With DFT (r2SCAN), we obtain for LaGa2 intermetallic (I4_1/amd, no. 141) a lowest optical phonon at the zone centre (negative if imaginary) of 57.31 cm⁻¹, a resistivity from phonons at 300 K (in the basal plane) of 67.12 μΩ cm, a resistivity from phonons at 300 K (along c) of 65.26 μΩ cm, an electron-phonon coupling constant λ of 0.825 and an electrons' mean free path at 300 K of 2.762 nm.
Calculations on NbRuIrCo intermetallic (Pmmm, no. 47) with DFT (r2SCAN) yield a longest distance from Nb to its first shell of neighbours of 2.704 Å.
With DFT (r2SCAN), we obtain for RuRh2 intermetallic (Immm, no. 71) a density of 12.46 g/cm³, a mean distance to the nearest neighbour of 2.652 Å, a lattice constant a of 2.680 Å, a lattice constant b of 3.790 Å, a lattice constant c of 8.051 Å and a mean distance from the Ru site to its 12 nearest neighbours of 2.678 Å.
With hybrid DFT (HSE06), we obtain for Rb2BeO2 (rubidium beryllium oxide) (Ibam, no. 72) a computed smallest direct gap of 3.533 eV, a hole mass (harmonic mean over directions) of 2.686 m_e, a shear modulus (Hill average) of 12.36 GPa, a Young's modulus (Hill average) of 31.52 GPa, a Poisson's ratio (Hill average) of 0.275 and a longitudinal speed of sound in a polycrystal of 3.157 km/s.